Calculated properties

r2SCAN+SOC run on SrBi2PdO6 in R3 finished: spin splitting ΔEVB = 6 meV, valence-band spin-splitting strength αv = 0.06 eV Å, energy separation of the spin-split conduction bands = 53 meV, spin-splitting parameter α of the conduction band = 0.37 eV Å
r2SCAN+SOC run on La2GeI2 in P-3m1 finished: spin splitting ΔEVB = 0.00 meV, valence-band spin-splitting strength αv = 0.00 eV Å, energy separation of the spin-split conduction bands = 0.00 meV, spin-splitting parameter α of the conduction band = 0.00 eV Å
r2SCAN+SOC run on Sr2GeS8O28 in P21/c finished: spin splitting ΔEVB = 0.00 meV, valence-band spin-splitting strength αv = 0.00 eV Å, energy separation of the spin-split conduction bands = 0.00 meV, spin-splitting parameter α of the conduction band = 0.00 eV Å
r2SCAN+SOC run on K2PtCl6-type Cl6Rb2Zr finished: spin splitting ΔEVB = 0.00 meV, valence-band spin-splitting strength αv = 0.00 eV Å, conduction-band spin-orbit splitting ΔSO = 0.080 eV, energy separation of the spin-split conduction bands = 0.00 meV, spin-splitting parameter α of the conduction band = 0.00 eV Å
r2SCAN+SOC run on AgBaSeTe2Y in No. 63 finished: spin splitting ΔEVB = 0.00 meV, valence-band spin-splitting strength αv = 0.00 eV Å, energy separation of the spin-split conduction bands = 0.00 meV, spin-splitting parameter α of the conduction band = 0.00 eV Å
r2SCAN+SOC run on RbGaGeSe3 in Cmcm finished: spin splitting ΔEVB = 0.00 meV, valence-band spin-splitting strength αv = 0.00 eV Å, energy separation of the spin-split conduction bands = 0.00 meV, spin-splitting parameter α of the conduction band = 0.00 eV Å
r2SCAN+SOC run on KSeH in R3m finished: spin splitting ΔEVB = 0.00 meV, energy separation of the spin-split conduction bands = 0.00 meV, spin-splitting parameter α of the conduction band = 0.13 eV Å
r2SCAN+SOC run on C10H8Cl2N8Zn in No. 9 finished: spin splitting ΔEVB = 18 meV, valence-band spin-splitting strength αv = 0.13 eV Å, energy separation of the spin-split conduction bands = 0.00 meV